Relaxed structures from a DFT study of Au on Al's site at the Al core of the 90° Shockley partial in AlSb (F-43m)

They can include metastable forms and reference structures, such as a clean host or a free molecule. Learned potentials proposed many of the starting structures, and made any amorphous part.

The defect in the dipole's cell (Al287AuSb288, charge +3, net moment 1 μB), relaxed in r2SCAN:
576
Lattice="21.3824 -21.4636 0.0156 23.9224 21.4636 -0.0279 0 0 17.4789" pbc="T T T"
Al 24.803 -17.429 0.017
Sb 24.668 -14.756 0.013
Sb 17.09 -14.749 0.015
Al 19.617 -13.849 0.016
Al 27.16 -13.837 0.023
Sb 11.964 -11.206 0.022
Sb 19.57 -11.166 0.017
Sb 27.112 -11.17 0.016
Al 14.494 -10.271 0.014
Al 22.096 -10.278 0.016
Al 29.613 -10.268 0.013
Sb 14.516 -7.565 0.005
Sb 22.12 -7.597 0.019
Sb 29.624 -7.603 0.016
Al 9.383 -6.729 0.008
Al 17.069 -6.686 0.02
Al 24.646 -6.703 0.016
Al 32.134 -6.731 0.033
Sb 32.193 -4.057 0.029
Sb 17.16 -3.995 0.033
Sb 24.761 -4.022 0.016
Al 19.736 -3.123 0.025
Al 27.289 -3.113 0.007
Sb 3.869 -0.462 0.019
Al 8.91 0.473 0.044
Al 22.59 0.462 0.019
Sb 8.396 3.12 0
Sb 22.996 3.119 0.013
Sb 38.613 3.086 0.013
Sb 15.583 3.305 -0.006
Al 25.546 4.031 0.009
Al 41.139 4.037 -0.009
Al 18.112 4.087 -0.004
Sb 33.331 6.633 0.037
Sb 18.193 6.745 0.013
Sb 25.679 6.706 0.008
Al 35.88 7.549 0.002
Al 20.703 7.621 0.005
Al 28.221 7.585 0.011
Sb 13.228 10.313 -0.006
Sb 20.732 10.288 0.011
Sb 28.265 10.267 0.003
Al 30.801 11.145 0.015
Al 15.738 11.162 0.037
Al 23.237 11.187 -0.001
Sb 30.778 13.834 -0.008
Sb 23.199 13.864 -0.007
Al 18.201 14.695 -0.005
Al 25.71 14.753 -0.014
Al 20.568 18.323 -0.02
Sb 20.015 -0.45 0.057
Al 14.874 0.749 0.148
Al 33.307 3.931 0.092
Sb 15.705 13.815 0.082
Al 34.719 -3.264 0.22
Sb 35.26 -0.657 0.738
Au 12.688 0.835 1.412
Sb 37.911 -0.656 1.929
Sb 13.221 -3.89 2.135
Sb 31.328 -0.497 2.133
Al 26.422 0.464 2.117
Al 42.848 0.48 2.14
Sb 12.076 3.341 2.132
Sb 24.006 21.011 2.146
Sb 18.527 -18.321 2.19
Al 21.041 -17.418 2.192
Sb 28.416 -14.758 2.194
Sb 20.898 -14.746 2.194
Al 15.767 -13.9 2.199
Al 23.409 -13.853 2.194
Sb 15.755 -11.195 2.197
Sb 23.356 -11.179 2.195
Sb 30.845 -11.164 2.194
Al 10.693 -10.29 2.209
Al 18.291 -10.28 2.203
Al 25.865 -10.281 2.198
Al 33.357 -10.323 2.196
Sb 33.342 -7.682 2.198
Sb 10.696 -7.58 2.196
Sb 18.319 -7.584 2.211
Sb 25.882 -7.608 2.196
Al 20.865 -6.702 2.204
Al 28.391 -6.713 2.195
Al 13.224 -6.618 2.168
Sb 5.483 -4.039 2.189
Sb 20.975 -4.018 2.212
Sb 28.482 -4.038 2.19
Al 38.269 -3.297 2.194
Al 30.995 -3.169 2.209
Al 8.01 -3.145 2.197
Al 15.837 -3.086 2.185
Al 23.526 -3.118 2.195
Sb 7.729 -0.46 2.232
Sb 23.842 -0.448 2.18
Al 5.125 0.46 2.197
Al 18.76 0.488 2.224
Sb 4.682 3.115 2.183
Sb 19.235 3.129 2.199
Sb 26.816 3.122 2.179
Al 37.2 3.882 2.196
Al 7.159 4.038 2.172
Al 21.774 4.027 2.195
Al 29.405 3.986 2.185
Al 14.472 4.322 2.17
Sb 37.146 6.599 2.181
Sb 21.909 6.7 2.194
Sb 29.498 6.672 2.188
Sb 14.499 6.93 2.195
Al 32.059 7.533 2.231
Al 24.431 7.605 2.191
Al 9.505 7.65 2.163
Al 17.017 7.684 2.202
Sb 32.086 10.239 2.2
Sb 17.006 10.326 2.218
Sb 24.478 10.284 2.188
Al 19.504 11.199 2.197
Al 27.002 11.172 2.185
Sb 19.453 13.86 2.194
Sb 26.975 13.854 2.175
Al 29.499 14.739 2.176
Al 21.947 14.759 2.181
Sb 21.829 17.43 2.166
Al 24.319 18.335 2.158
Al 35.839 -6.835 2.31
Sb 16.098 -0.395 2.253
Sb 34.544 3.031 2.327
Sb 35.799 -4.187 2.436
Al 33.783 0.457 2.659
Sb 11.877 -0.314 4.016
Al 38.937 0.459 4.231
Al 11.909 -3.023 4.344
Sb 3.861 -0.474 4.346
Sb 27.553 -0.454 4.337
Sb 41.534 -0.452 4.265
Al 1.317 0.467 4.343
Al 30.069 0.46 4.26
Al 41.137 4.027 4.34
Al 10.847 4.161 4.322
Sb 25.586 17.42 4.345
Al 20.571 18.344 4.344
Sb 22.305 -18.334 4.375
Al 24.801 -17.43 4.374
Sb 17.088 -14.759 4.376
Sb 24.661 -14.762 4.378
Al 19.616 -13.858 4.376
Al 27.157 -13.868 4.375
Sb 11.963 -11.216 4.39
Sb 19.573 -11.177 4.378
Sb 27.095 -11.203 4.379
Al 14.486 -10.259 4.373
Al 22.099 -10.286 4.378
Al 29.589 -10.308 4.375
Sb 29.576 -7.658 4.379
Sb 22.125 -7.607 4.379
Sb 14.497 -7.544 4.357
Al 32.095 -6.875 4.384
Al 9.408 -6.681 4.383
Al 17.049 -6.653 4.386
Al 24.647 -6.707 4.378
Sb 32.085 -4.244 4.37
Sb 39.502 -4.083 4.406
Sb 9.365 -3.974 4.377
Sb 24.757 -4.03 4.373
Sb 17.111 -3.948 4.394
Al 4.171 -3.152 4.371
Al 19.706 -3.106 4.383
Al 27.28 -3.126 4.369
Sb 19.973 -0.43 4.417
Al 9.013 0.534 4.355
Al 22.59 0.461 4.371
Al 14.919 0.62 4.425
Sb 23.003 3.118 4.371
Sb 30.657 3.086 4.396
Sb 38.591 3.114 4.36
Sb 8.418 3.152 4.358
Sb 15.524 3.227 4.353
Al 25.555 4.023 4.362
Al 18.067 4.052 4.393
Sb 33.324 6.622 4.444
Sb 18.173 6.721 4.392
Sb 25.686 6.702 4.368
Sb 10.761 6.806 4.35
Al 35.879 7.536 4.375
Al 20.688 7.603 4.382
Al 28.227 7.587 4.368
Al 13.243 7.71 4.388
Sb 13.222 10.346 4.39
Sb 20.724 10.273 4.378
Sb 28.274 10.274 4.366
Al 15.749 11.147 4.414
Al 23.229 11.177 4.375
Al 30.81 11.162 4.376
Sb 23.192 13.853 4.366
Sb 30.799 13.861 4.361
Al 18.204 14.714 4.39
Al 25.701 14.743 4.36
Al 33.292 3.919 4.513
Sb 15.726 13.79 4.455
Al 34.507 -3.29 4.613
Sb 33.994 -0.673 5.152
Sb 31.33 -0.666 6.313
Al 11.941 0.68 6.436
Al 13.229 -6.632 6.546
Sb 20.986 -4.017 6.55
Sb 13.245 -3.907 6.525
Al 30.946 -3.295 6.543
Sb 7.671 -0.452 6.487
Sb 37.921 -0.502 6.467
Sb 23.841 -0.449 6.546
Al 5.095 0.46 6.502
Al 26.391 0.479 6.534
Al 42.818 0.467 6.457
Sb 4.677 3.119 6.533
Al 7.15 4.049 6.538
Al 9.5 7.664 6.529
Sb 26.975 13.849 6.545
Al 29.499 14.734 6.545
Al 21.943 14.76 6.549
Sb 21.828 17.437 6.532
Al 24.321 18.34 6.529
Sb 24.007 21.018 6.489
Sb 18.502 -18.331 6.555
Al 21.023 -17.429 6.557
Sb 20.886 -14.754 6.564
Sb 28.413 -14.748 6.558
Al 15.813 -13.853 6.563
Al 23.399 -13.864 6.562
Sb 15.777 -11.163 6.551
Sb 23.344 -11.189 6.566
Sb 30.844 -11.149 6.563
Al 10.694 -10.29 6.576
Al 18.311 -10.267 6.559
Al 25.853 -10.295 6.561
Al 33.35 -10.289 6.592
Sb 10.695 -7.579 6.569
Sb 18.335 -7.579 6.552
Sb 25.862 -7.625 6.565
Sb 33.338 -7.646 6.596
Al 35.849 -6.824 6.649
Al 20.877 -6.698 6.558
Al 28.371 -6.749 6.565
Sb 28.43 -4.087 6.563
Sb 5.476 -4.044 6.558
Al 38.235 -3.18 6.569
Al 7.994 -3.137 6.551
Al 23.535 -3.118 6.554
Al 15.839 -3.029 6.589
Al 18.692 0.492 6.598
Sb 19.252 3.126 6.573
Sb 26.794 3.134 6.555
Sb 11.997 3.297 6.565
Al 21.788 4.024 6.558
Al 29.366 4.018 6.554
Al 37.299 4.007 6.581
Al 14.491 4.184 6.589
Sb 21.919 6.701 6.563
Sb 29.484 6.696 6.561
Sb 37.208 6.688 6.557
Sb 14.468 6.82 6.568
Al 16.984 7.643 6.585
Al 24.441 7.601 6.556
Al 32.04 7.565 6.6
Sb 16.988 10.293 6.599
Sb 24.484 10.28 6.557
Sb 32.08 10.261 6.569
Al 19.494 11.167 6.565
Al 27.007 11.166 6.553
Sb 19.459 13.827 6.56
Sb 35.815 -4.176 6.723
Sb 15.99 -0.324 6.72
Sb 34.753 3.086 6.701
Al 35.484 0.503 7.021
Sb 11.18 -0.524 8.617
Al 39.181 0.448 8.6
Al 30.319 0.457 8.614
Sb 22.303 -18.337 8.736
Al 24.799 -17.433 8.735
Sb 24.666 -14.76 8.743
Al 27.155 -13.836 8.733
Sb 19.57 -11.165 8.749
Sb 27.109 -11.168 8.744
Al 14.498 -10.279 8.738
Al 22.097 -10.276 8.749
Al 29.607 -10.26 8.744
Sb 14.526 -7.576 8.709
Sb 22.119 -7.594 8.75
Al 17.075 -6.684 8.736
Al 24.645 -6.7 8.749
Sb 39.494 -4.111 8.728
Sb 17.176 -3.993 8.717
Sb 24.757 -4.017 8.745
Al 11.823 -3.153 8.687
Al 4.195 -3.131 8.748
Al 19.749 -3.118 8.736
Al 27.286 -3.11 8.74
Sb 41.697 -0.459 8.68
Sb 3.924 -0.447 8.733
Sb 20.047 -0.448 8.715
Sb 27.711 -0.448 8.659
Al 1.331 0.462 8.713
Al 22.61 0.465 8.716
Sb 8.352 3.14 8.732
Sb 23.008 3.122 8.745
Sb 30.687 3.108 8.712
Al 25.553 4.033 8.743
Al 41.144 4.035 8.728
Al 10.768 4.178 8.749
Sb 25.683 6.708 8.746
Sb 10.735 6.816 8.717
Al 35.88 7.549 8.743
Al 28.223 7.586 8.75
Sb 13.226 10.31 8.747
Sb 28.266 10.267 8.744
Al 23.247 11.198 8.742
Sb 30.772 13.832 8.737
Sb 23.205 13.874 8.735
Al 18.202 14.695 8.737
Al 25.716 14.762 8.73
Sb 25.605 17.441 8.717
Al 20.57 18.324 8.721
Sb 17.093 -14.751 8.751
Al 19.619 -13.848 8.751
Sb 11.965 -11.206 8.763
Sb 29.621 -7.596 8.753
Al 9.373 -6.728 8.757
Al 32.132 -6.728 8.772
Sb 32.191 -4.054 8.769
Sb 9.288 -4.043 8.754
Al 8.695 0.476 8.755
Sb 38.615 3.086 8.753
Sb 15.674 3.305 8.779
Al 33.305 3.931 8.831
Al 18.163 4.125 8.772
Sb 33.33 6.633 8.777
Sb 18.222 6.773 8.767
Al 20.726 7.64 8.754
Al 13.238 7.672 8.754
Sb 20.742 10.304 8.754
Al 30.8 11.144 8.756
Al 15.736 11.161 8.784
Sb 15.705 13.814 8.825
Al 34.718 -3.264 8.96
Al 15.072 0.735 9.09
Sb 35.259 -0.656 9.48
Al 12.774 0.756 10.277
Sb 37.911 -0.655 10.669
Sb 13.333 -3.942 10.813
Al 26.422 0.466 10.849
Sb 18.533 -18.319 10.929
Al 21.048 -17.417 10.929
Sb 20.9 -14.744 10.932
Sb 28.39 -14.721 10.921
Al 15.77 -13.902 10.934
Al 23.411 -13.852 10.929
Sb 15.759 -11.199 10.926
Sb 23.353 -11.176 10.932
Sb 30.835 -11.142 10.928
Al 18.294 -10.278 10.935
Al 25.863 -10.281 10.932
Al 33.351 -10.314 10.939
Sb 33.339 -7.674 10.939
Sb 10.714 -7.565 10.935
Sb 18.322 -7.581 10.936
Sb 25.877 -7.605 10.933
Al 13.264 -6.653 10.883
Al 20.867 -6.698 10.935
Al 28.385 -6.708 10.932
Sb 5.502 -4.02 10.939
Sb 20.979 -4.013 10.935
Sb 28.474 -4.032 10.928
Al 38.269 -3.295 10.934
Al 30.988 -3.166 10.947
Al 15.959 -3.086 10.915
Al 23.529 -3.114 10.927
Sb 31.316 -0.493 10.871
Sb 23.845 -0.443 10.901
Al 42.864 0.482 10.878
Sb 4.642 3.114 10.918
Sb 26.82 3.124 10.916
Sb 11.976 3.243 10.884
Al 37.201 3.881 10.935
Al 21.815 4.038 10.942
Al 29.407 3.989 10.924
Al 7.09 4.086 10.882
Al 14.42 4.223 10.916
Sb 37.148 6.598 10.919
Sb 21.934 6.71 10.938
Sb 29.502 6.676 10.927
Sb 14.476 6.852 10.948
Al 24.449 7.616 10.934
Al 9.482 7.678 10.893
Al 16.992 7.655 10.949
Sb 32.093 10.246 10.94
Sb 24.49 10.294 10.929
Al 19.493 11.187 10.939
Al 27.012 11.183 10.927
Sb 19.449 13.852 10.935
Sb 26.986 13.866 10.918
Al 21.943 14.757 10.922
Al 29.51 14.757 10.922
Sb 21.829 17.43 10.907
Al 24.32 18.338 10.9
Sb 24.031 21.017 10.879
Al 10.699 -10.279 10.951
Al 8.025 -3.102 10.964
Sb 16.49 -0.452 11.004
Al 5.121 0.464 10.958
Al 18.995 0.463 10.975
Sb 19.302 3.129 10.95
Al 32.062 7.538 10.971
Sb 16.993 10.303 10.962
Al 35.838 -6.832 11.051
Sb 7.724 -0.413 11.068
Sb 34.542 3.031 11.066
Sb 35.799 -4.185 11.176
Al 33.775 0.458 11.397
Sb 12.702 -0.434 12.707
Al 12.12 -3.066 13.029
Sb 41.54 -0.45 12.998
Al 30.059 0.461 13.001
Al 38.941 0.461 12.967
Sb 22.3 -18.332 13.121
Al 24.794 -17.423 13.124
Sb 17.089 -14.754 13.117
Sb 24.655 -14.757 13.121
Al 19.618 -13.854 13.116
Al 27.148 -13.858 13.122
Sb 11.968 -11.218 13.127
Sb 19.571 -11.171 13.118
Sb 27.088 -11.195 13.121
Al 14.497 -10.274 13.109
Al 22.098 -10.281 13.119
Al 29.582 -10.299 13.116
Sb 29.57 -7.651 13.118
Sb 14.52 -7.567 13.087
Sb 22.118 -7.6 13.12
Al 32.09 -6.868 13.122
Al 17.07 -6.673 13.131
Al 24.643 -6.705 13.119
Al 9.453 -6.616 13.121
Sb 32.08 -4.238 13.109
Sb 39.502 -4.084 13.145
Sb 17.161 -3.977 13.144
Sb 24.748 -4.026 13.115
Sb 9.476 -3.88 13.11
Al 4.173 -3.144 13.115
Al 19.747 -3.111 13.131
Al 27.273 -3.124 13.111
Sb 3.868 -0.465 13.115
Sb 27.539 -0.451 13.081
Al 1.319 0.469 13.094
Al 22.67 0.46 13.139
Sb 15.56 3.149 13.069
Sb 23.035 3.123 13.122
Sb 30.655 3.087 13.137
Sb 38.594 3.115 13.098
Sb 8.306 3.264 13.094
Al 18.071 4.041 13.116
Al 25.576 4.032 13.108
Al 41.141 4.032 13.079
Al 10.77 4.202 13.06
Sb 18.18 6.709 13.128
Sb 25.703 6.712 13.111
Sb 10.738 6.838 13.067
Al 35.88 7.535 13.113
Al 20.691 7.602 13.118
Al 28.241 7.602 13.109
Al 13.231 7.707 13.118
Sb 13.219 10.344 13.125
Sb 20.725 10.271 13.117
Sb 28.293 10.292 13.106
Al 23.23 11.179 13.114
Al 30.83 11.19 13.115
Sb 23.194 13.855 13.106
Sb 30.839 13.898 13.099
Al 18.201 14.713 13.129
Al 25.703 14.747 13.1
Sb 25.588 17.424 13.087
Al 20.569 18.345 13.083
Sb 20.101 -0.445 13.204
Al 15.228 0.48 13.152
Sb 33.325 6.622 13.184
Al 15.743 11.145 13.152
Sb 15.724 13.788 13.194
Al 8.845 0.673 13.281
Al 33.29 3.919 13.252
Al 34.503 -3.288 13.351
Sb 33.988 -0.671 13.89
Al 11.324 0.722 14.624
Sb 31.325 -0.665 15.053
Sb 37.921 -0.501 15.202
Al 42.81 0.469 15.196
Sb 11.923 3.241 15.231
Al 14.42 4.123 15.241
Sb 23.994 21.016 15.23
Sb 18.502 -18.328 15.298
Al 21.023 -17.425 15.304
Sb 20.885 -14.75 15.307
Sb 28.403 -14.722 15.317
Al 23.399 -13.861 15.309
Al 15.813 -13.849 15.307
Sb 15.776 -11.158 15.302
Sb 23.342 -11.186 15.309
Sb 30.841 -11.141 15.3
Al 10.699 -10.287 15.31
Al 18.311 -10.268 15.307
Al 25.853 -10.296 15.309
Al 33.347 -10.283 15.324
Sb 10.712 -7.574 15.301
Sb 18.335 -7.581 15.311
Sb 25.859 -7.625 15.308
Sb 33.337 -7.641 15.331
Al 28.369 -6.751 15.309
Al 13.261 -6.669 15.283
Al 20.877 -6.7 15.311
Sb 28.427 -4.087 15.304
Sb 5.497 -4.037 15.288
Sb 13.32 -3.964 15.268
Sb 20.988 -4.019 15.317
Al 30.943 -3.294 15.285
Al 38.234 -3.179 15.306
Al 8.024 -3.129 15.277
Al 15.9 -3.061 15.342
Al 23.537 -3.12 15.309
Sb 23.857 -0.451 15.334
Al 5.054 0.472 15.306
Al 26.401 0.479 15.298
Sb 4.667 3.13 15.294
Sb 19.263 3.118 15.301
Sb 26.8 3.135 15.306
Al 21.795 4.025 15.297
Al 29.37 4.02 15.299
Al 37.3 4.007 15.319
Al 7.131 4.083 15.329
Sb 21.923 6.701 15.301
Sb 29.488 6.699 15.303
Sb 37.209 6.688 15.296
Sb 14.445 6.773 15.281
Al 16.959 7.62 15.308
Al 24.444 7.603 15.295
Al 32.043 7.569 15.34
Al 9.497 7.674 15.267
Sb 16.979 10.275 15.333
Sb 24.487 10.282 15.294
Sb 32.085 10.265 15.307
Al 19.484 11.156 15.302
Al 27.011 11.17 15.291
Sb 19.454 13.818 15.298
Sb 26.983 13.854 15.281
Al 29.508 14.741 15.279
Al 21.937 14.754 15.287
Sb 21.823 17.432 15.271
Al 24.314 18.338 15.267
Al 35.847 -6.821 15.386
Sb 7.62 -0.458 15.37
Al 18.784 0.473 15.367
Sb 34.754 3.086 15.439
Sb 35.814 -4.173 15.46
Sb 16.145 -0.37 15.487
Al 35.483 0.503 15.757
Sb 11.443 -0.527 17.014
Al 39.177 0.448 17.338
Al 11.849 -3.165 17.377
Sb 27.724 -0.452 17.412
Sb 41.69 -0.46 17.418
Al 30.327 0.456 17.359
Sb 10.741 6.815 17.446
Sb 22.304 -18.333 17.485
Sb 39.493 -4.111 17.465
Sb 9.306 -4.041 17.473
Al 4.19 -3.142 17.476
Al 1.294 0.463 17.463
Sb 30.691 3.107 17.455
Al 10.803 4.176 17.454
Al 13.239 7.675 17.465
Sb 25.599 17.432 17.45
